Calculated properties

1. amorphous Hf90Ba10 oxide: r²SCAN+rVV10 (remark: a learned potential made the glass) harmonic vibrational heat capacity per unit mass at 100 K 0.121 J g⁻¹ K⁻¹, harmonic vibrational heat capacity per unit mass at 150 K 0.174 J g⁻¹ K⁻¹, harmonic vibrational heat capacity per unit mass at 200 K 0.217 J g⁻¹ K⁻¹, harmonic vibrational heat capacity per unit mass at 250 K 0.248 J g⁻¹ K⁻¹, harmonic vibrational heat capacity per unit mass at 300 K 0.271 J g⁻¹ K⁻¹, harmonic vibrational heat capacity per unit mass at 400 K 0.301 J g⁻¹ K⁻¹
2. amorphous Sn₀.₁₄Sb₀.₄₆Te₀.₂₁S₀.₁₉: r²SCAN with HSE06's shift (remark: a learned potential made the glass) refractive index at 1550 nm 5.113